{"formula": "tetragonal Ga₂SSi", "sg": "I4̄2d, no. 122", "xc": "mBJ", "calculated band gap [eV]": 2.08}
{"formula": "tetragonal Al₂GeSe", "sg": "I4̄2d, no. 122", "case": "+1% biaxial strain in the (001) plane", "xc": "rSCAN", "calculated band gap [eV]": 1.59}
{"formula": "tetragonal ordered InAs₀.₈Sb₀.₂", "sg": "I4̄m2, no. 119", "xc": "hybrid DFT (HSE06)", "calculated band gap [eV]": 0.20}
{"formula": "orthorhombic O₄SnW", "sg": "Pnna, no. 52", "case": "+0.5% biaxial strain in the (001) plane", "xc": "DFT (PBEsol)", "remark": "doubtful: two programs disagree under PBEsol", "calculated band gap [eV]": 1.16, "measured": "unstrained O4SnW (α, orthorhombic, Pnna): band gap = 1.7 eV"}
{"formula": "rhombohedral BiCdInSe", "sg": "R3m, no. 160", "xc": "DFT (LDA)", "calculated band gap [eV]": 0.00}
{"formula": "TiSi3C4", "sg": "P-4m2", "xc": "TASK", "calculated band gap [eV]": 1.59}
{"formula": "rhombohedral ordered In₀.₇₅Ga₀.₂₅Se", "sg": "R3m, no. 160", "case": "+0.8% uniaxial strain along [11-20]", "xc": "rVV10", "calculated band gap [eV]": 0.00}
{"formula": "rhombohedral BaCdInPd", "sg": "R3m, no. 160", "xc": "hybrid DFT (HSE06)", "calculated band gap [eV]": 0.00}
{"formula": "HfPt2SSe5", "sg": "P3m1", "case": "on the lattice of TiPt2SSe5", "xc": "rVV10", "calculated band gap [eV]": 0.00}
{"formula": "ScNaS2", "sg": "R-3m", "xc": "HISS+SOC", "calculated band gap [eV]": 2.69}
{"formula": "monoclinic AsCu₂Ge₄Sb₅", "sg": "Cm, no. 8", "xc": "hybrid DFT (HSE06)", "calculated band gap [eV]": 0.00}
{"formula": "cubic perovskite BaO₃Si", "xc": "r2SCANh", "calculated band gap [eV]": 3.28}